Computed values

Compound	Space group	System	Theory	Remark	Result
triclinic Ti2Pd5	P-1, #2	neutral Pd vacancy (next to 9 Pd and 3 Ti), 28 atoms/cell	HSE06 hybrid DFT	-	electronic density of states near the Fermi level (within about 0.4 eV) 0.516 states/eV per atom
cubic Pd6AlIn	Fm-3m, #225	-	DFT-LDA	-	electronic density of states near the Fermi level (within about 0.4 eV) 0.775 states/eV per atom
Pt4CuAl3	C2/m	Ga substituting for Al (next to 4 Al and 8 Pt), 1 in 12	BEEF-vdW	-	electronic density of states near the Fermi level (within about 0.4 eV) 0.274 states/eV per atom
rhombohedral Zr4P3S	R-3m, #166	Hf substitutional on Zr (next to 6 P), on 1 of 16 sublattice sites	HSE06 hybrid DFT	doubtful: the cells may differ in a second way, such as a distortion that only some of them made, so their differences needn't come from the stated change	electronic density of states near the Fermi level (within about 0.4 eV) 0.319 states/eV per atom
trigonal BaPdSbO6	P312, #149	-	r2SCAN+rVV10	-	electronic density of states near the Fermi level (within about 0.4 eV) 0.612 states/eV per atom
Sn2GeSi	Ama2	neutral Si-on-Ge antisite, 32-atom cell	HSE06 hybrid DFT	-	electronic density of states near the Fermi level (within about 0.4 eV) 0.059 states/eV per atom
tetragonal ThIr2Ge2	P4/nmm, #129	neutral Ir vacancy (5-fold site), 40 atoms/cell	r2SCAN meta-GGA	-	electronic density of states near the Fermi level (within about 0.4 eV) 0.467 states/eV per atom
tetragonal SrNiSi3	I4mm, #107	-	HSE06 hybrid DFT	-	electronic density of states near the Fermi level (within about 0.4 eV) 0.275 states/eV per atom
trigonal Au4AgCu2Sn5	P3m1, #156	neutral Au vacancy (site 4 of 4), 36 atoms/cell	DFT (PBEsol)	-	electronic density of states near the Fermi level (within about 0.4 eV) 0.384 states/eV per atom
Bi3Te2Se2	C2/m	Br substituting for Se, 10% Br	DFT-LDA	-	electronic density of states near the Fermi level (within about 0.4 eV) 0.394 states/eV per atom
VNbO4	Pbcn	-	DFT (PBEsol)	-	electronic density of states near the Fermi level (within about 0.4 eV) 0.377 states/eV per atom; spin polarization near the Fermi level 60.93 %; Hill-averaged shear modulus GH 104.7 GPa; Young's modulus (Voigt–Reuss–Hill average) 274.6 GPa; largest local magnetic moment (spin contribution) 1.349 μ_B; Poisson's ratio (Voigt–Reuss–Hill average) 0.311
anti-CdI2-type Ti2O	-	Nb substitutional on Ti, on 1 of 18 sublattice sites	r2SCAN meta-GGA	-	electronic density of states near the Fermi level (within about 0.4 eV) 0.385 states/eV per atom
rhombohedral perovskite LaNiO3	-	Fe substitutional on Ni, on 1 of 8 sublattice sites	r2SCAN meta-GGA	doubtful: the cells may be in different spin or electronic states, so their differences needn't come from the stated change	electronic density of states near the Fermi level (within about 0.4 eV) 0.119 states/eV per atom
orthorhombic ZrSb	Cmcm, #63	neutral Zr vacancy (10-fold site), 36 atoms/cell	HSE06 hybrid DFT	-	electronic density of states near the Fermi level (within about 0.4 eV) 0.472 states/eV per atom
tetragonal CuGa2Te4	P-42m, #111	neutral Te vacancy, 28 atoms/cell	BEEF-vdW	-	electronic density of states near the Fermi level (within about 0.4 eV) 0.386 states/eV per atom
cubic YScAl4	F-43m, #216	Mg substitutional on Sc, on 1 of 8 sublattice sites	vdW-DF3-opt1	-	electronic density of states near the Fermi level (within about 0.4 eV) 0.549 states/eV per atom